According to r2SCAN meta-GGA, Ba5B4O10F2 (C2/c) has a magnetic moment of 0.00 Bohr magnetons per atom.
According to HSE06 hybrid DFT, Na2MgH4 (I4/mmm) has a magnetic moment of 0.00 Bohr magnetons per atom.